Calculated properties

compound, functional, remark, result
amorphous (PbO)0.545(Nb2O5)0.164(HfO2)0.242(Bi2O3)0.048, r2SCAN meta-GGA, a learned potential made the glass, static dielectric constant 23.9
amorphous As14Si10Te76, a learned potential, -, density 5.256 g/cm³; number density 28.70 atoms/nm³; mean coordination 2.552
amorphous (HfO2)0.73(Al2O3)0.124(ZrO2)0.146, r2SCAN meta-GGA, a learned potential made the glass, static dielectric constant 16.3
amorphous (HfO2)0.652(SiO2)0.243(Al2O3)0.105, r2SCAN meta-GGA, a learned potential made the glass, static dielectric constant 12.7
amorphous (ZnO)0.701(Al2O3)0.201(Ga2O3)0.097, r2SCAN with HSE06's shift, a learned potential made the glass, refractive index at 633 nm 1.834
amorphous Ge10As32S58, r2SCAN with HSE06's shift, "a learned potential made the glass; this method failed a lab check: Tauc gap, between like materials", calculated Tauc gap 2.13 eV
amorphous (HfO2)0.6(ZrO2)0.28(TiO2)0.12, r2SCAN+rVV10, a learned potential made the glass, density 7.752 g/cm³; Young's modulus 148 GPa; mean coordination of the cations 6.49; mean bond length 2.101 Å; formation energy -3.66 eV/atom
amorphous (ZnO)0.526(GeO2)0.304(In2O3)0.105(Ga2O3)0.064, r2SCAN with HSE06's shift, a learned potential made the glass, refractive index at 633 nm 1.951